Hf$_{2}$ZrNbTe$_{8}$ [P-3m1, trigonal] by PBE+D3(BJ) => volumetric mass density 7.925 g cm⁻³, mean nearest-neighbour distance 2.850 Å, unit-cell edge length a 3.805 Å, c-axis lattice parameter 26.10 Å, average of the 3 shortest interatomic distances from the Te site 2.850 Å
Sr$_{7}$CaHf$_{8}$O$_{24}$ [Pm-3m, cubic] by PBE => volumetric mass density 7.244 g cm⁻³, mean nearest-neighbour distance 2.237 Å, unit-cell edge length a 8.268 Å, average of the 6 shortest interatomic distances from the Hf site 2.067 Å